F-43m BeSe(110) deposited on Amm2 BaTiO$_{3}$(100) was studied in r²SCAN+rVV10, where its work of separation per unit area equals 0.554 J/m², its shortest nearest-neighbour distance across the interface equals 1.49 Å and its interface dipole Δ equals 0.448 eV. Within r²SCAN+rVV10, Cmcm ScGe(010) on Cmcm ScSi(010), fit 3 is found to have a work of separation per unit area of 2.65 J/m², a shortest nearest-neighbour distance across the interface of 2.73 Å and a Φ(ScGe) − Φ(ScSi) of 0.149 eV. F-43m CdS(110) deposited on F-43m InAs(110) was studied in r²SCAN+rVV10, where its work of separation per unit area equals 1.20 J/m², its shortest nearest-neighbour distance across the interface equals 2.56 Å and its interface dipole Δ equals 0.251 eV. I4/mmm Ba$_{4}$Sb$_{2}$O(001) deposited on P6$_{3}$/mmc BN(0001) was studied in r²SCAN+rVV10, where its work of separation per unit area equals 0.325 J/m², its shortest nearest-neighbour distance across the interface equals 3.35 Å and its interface dipole Δ equals 0.405 eV. Ibam SiS2(010) on Pa-3 SrN2O6(100) was studied in r²SCAN+rVV10, where its work of separation per unit area equals 0.154 J/m², its shortest nearest-neighbour distance across the interface equals 3.14 Å and its interface dipole Δ equals -0.0753 eV. Within r²SCAN+rVV10, Pm-3m ScAl3(100) on Fm-3m Al(100), fit 3 is found to have a work of separation per unit area of 2.34 J/m², a shortest nearest-neighbour distance across the interface of 2.73 Å and a Φ(ScAl$_{3}$) − Φ(Al) of -0.523 eV. Within r²SCAN+rVV10, Fm-3m TiN(100) deposited on Im-3m V(100) is found to have a work of separation per unit area of 4.77 J/m², a shortest nearest-neighbour distance across the interface of 1.95 Å and a Φ(TiN) − Φ(V) of -1.06 eV. Within r²SCAN+rVV10, F-43m InAs(110) deposited on R-3m CuAlO$_{2}$(01-12) is found to have a work of separation per unit area of 0.794 J/m², a shortest nearest-neighbour distance across the interface of 2.39 Å and an interface dipole Δ of 0.258 eV. I4/mcm Mo2B(211) on Fm-3m GeTe(100) was studied in r²SCAN+rVV10 (remark: this method failed a lab check: work of separation), where its work of separation per unit area equals 2.55 J/m². Within r²SCAN+rVV10, Fm-3m ScSb(100) on P63/mmc LaSeF(10-14), fit 2 (remark: this method failed a lab check: work of separation) is found to have a work of separation per unit area of 0.777 J/m². Within r²SCAN+rVV10, Pnnm Zr$_{2}$Se(100) deposited on P4/mmm CoPt(100) is found to have a work of separation per unit area of 3.60 J/m², a shortest nearest-neighbour distance across the interface of 2.62 Å and a Φ(Zr$_{2}$Se) − Φ(CoPt) of -0.833 eV. P4$_{2}$/mnm IrO$_{2}$(100) deposited on Fd-3m MgSc$_{2}$S$_{4}$(110) was studied in r²SCAN+rVV10 (remark: this method failed a lab check: work of separation), where its work of separation per unit area equals 1.75 J/m². Within r²SCAN+rVV10, P-4m2 InGaAs2(112) [zincblende (110)] on P-43m Cu3TaSe4(110) is found to have a work of separation per unit area of 0.769 J/m², a shortest nearest-neighbour distance across the interface of 2.30 Å and an interface dipole Δ of 0.101 eV. Within r²SCAN+rVV10, P2$_{1}$/m Nb$_{2}$Se$_{3}$(10-1) deposited on P-6m2 WC(10-10) is found to have a work of separation per unit area of 0.847 J/m², a shortest nearest-neighbour distance across the interface of 2.01 Å and a Φ(Nb$_{2}$Se$_{3}$) − Φ(WC) of -0.609 eV. Within r²SCAN+rVV10, Fm-3m Ir(111) deposited on Fm-3m Na$_{2}$S(111) (remark: this method failed a lab check: work of separation) is found to have a work of separation per unit area of 0.611 J/m². R-3m TlSbTe2(0001) on R-3m Bi2Te2S(0001) was studied in r²SCAN+rVV10, where its work of separation per unit area equals 0.312 J/m², its shortest nearest-neighbour distance across the interface equals 3.49 Å and its interface dipole Δ equals -0.544 eV. Within r²SCAN+rVV10, Cu(001) on Ta-ended Ta2N(10−11) (ε-Fe2N structure) is found to have an interface separation energy of 4.11 J/m², a work of adhesion (limited to the metal's work of cohesion) of 4.04 J/m², an equilibrium contact angle of 0 degrees and an interfacial spacing d of 1.12 Å. I4/mmm BaO$_{2}$(001) deposited on P4mm BaTiO$_{3}$(210) was studied in r²SCAN+rVV10, where its work of separation per unit area equals 1.15 J/m², its shortest nearest-neighbour distance across the interface equals 2.05 Å and its interface dipole Δ equals -0.698 eV. P42/nmc ZrO2(101) on P42/mnm MnF2(110) was studied in r²SCAN+rVV10, where its work of separation per unit area equals 1.01 J/m², its shortest nearest-neighbour distance across the interface equals 2.08 Å and its interface dipole Δ equals -0.653 eV. Aem2 Bi2TeO5(100) on R3m MoS2(0001) was studied in r²SCAN+rVV10, where its work of separation per unit area equals 0.355 J/m², its shortest nearest-neighbour distance across the interface equals 3.21 Å and its interface dipole Δ equals -0.113 eV. Within r²SCAN+rVV10, R-3m TlSbTe$_{2}$(0001) deposited on F-43m GaAs(111)B is found to have a work of separation per unit area of 0.500 J/m², a shortest nearest-neighbour distance across the interface of 2.72 Å and an interface dipole Δ of -1.23 eV. Within r²SCAN+rVV10, C2/m Ga$_{2}$O$_{3}$(100) deposited on F-43m InP(110), lattice match 2 is found to have a work of separation per unit area of 0.576 J/m², a shortest nearest-neighbour distance across the interface of 2.23 Å and an interface dipole Δ of 0.0313 eV. Pmn2$_{1}$ AgCd$_{2}$GaS$_{4}$(100) deposited on P4$_{2}$/mnm SnO$_{2}$(110) was studied in r²SCAN+rVV10, where its work of separation per unit area equals 1.08 J/m², its shortest nearest-neighbour distance across the interface equals 1.92 Å and its interface dipole Δ equals -0.449 eV. Within r²SCAN+rVV10, Fd-3m CoAl2O4(110) on Fd-3m Si(110) is found to have a work of separation per unit area of 1.75 J/m², a shortest nearest-neighbour distance across the interface of 1.73 Å and an interface dipole Δ of -1.21 eV.